First-principles data

DFT-r2SCAN gives a thin (0001)-oriented layer of RuIr₂Co₂ (thickness ≈ 10 Å, indices referred to the ordered cell, Ag substituted for the outermost Ir) a calculated band gap of 0.00 eV.
DFT-PBEsol gives the (001) orthorhombic IrGa₂O₆ surface (Pnnm, no. 58) (12.5 Å thick film) an E_surf of 1.49 J/m2.
PET-OMat-S (machine-learned potential) predicts that the (001) monoclinic Sc₂Zr₃C₄ surface (C2/m, no. 12) (14.1 Å thick film) has an E_surf of 1.08 J/m2.
DFT-r2SCAN predicts that LuTi7Co8 (Cmmm) (middle pair) has a density of states within about 0.4 eV of the Fermi energy of 0.562 states/eV per atom, a DOS spin polarization near EF of 58.36 %, a M_tot per cell of 13.1 μ_B, a largest on-site spin moment of 1.430 μ_B and a pair binding energy (negative = bound) of -0.066 eV.
DFT-HSE06 gives Pd-site Al (Al_Pd) in MoSi2-type Ti₂Pd (I4/mmm, no. 139) (substitution level 1/9) a substitution energy of 0.79 eV.
DFT-PBEsol predicts that a neutral Yb vacancy (V_Yb) in trigonal YbCd₂Sb₂ (P3̄m1, no. 164) (30-atom supercell) has a density of states within about 0.4 eV of the Fermi energy of 0.248 states/eV per atom.
PBEsol+D3 predicts that a neutral B vacancy (V_B) in tetragonal B₂AsP (P4̄m2, no. 115) (32-atom supercell) has a calculated largest spacing between adjacent energy levels near the Fermi level of 0.478 eV and a calculated occupied-unoccupied gap of 0.000 eV.
r2SCAN+D3(BJ) gives the (110) monoclinic Ti₄CN₃ surface (P2/c, no. 13) (7.6 Å thick film) a density of states within about 0.2 eV of the Fermi energy of 0.268 states/eV per atom.